Computed values

1. α-quartz silicon dioxide (P3₂21), C_O–F_O complex: HSE06 (remark: C_O–F_O(-1) has rearranged away from the named sites) binding energy of the complex (positive means attraction) for Fermi energy at the conduction band edge 0.26 eV